AuAg3I4 (space group P-42m) by r²SCAN+D4 => net magnetization 0.0 μB per atom
HgMg4O5 (space group R-3m) by r²SCAN => net magnetization 0.0 μB per atom
Sn4Mo3Y2 (space group Immm) by r²SCAN (remark: the magnetic order is undecided) => net magnetization 0.1 μB per atom
LiNaS (space group P4/nmm) by r²SCAN => net magnetization 0.0 μB per atom
WSr3P4 (space group I-43m) by GGA-PBE => net magnetization 0.0 μB per atom
Cs3Ge3BrCl8 (space group Cm) by r²SCAN+rVV10 => net magnetization 0.0 μB per atom
La2YGa (space group P4/mmm) by r²SCAN+rVV10 => net magnetization 0.0 μB per atom
Mg3PdPt2 (space group P4/mmm) by r²SCAN => net magnetization 0.0 μB per atom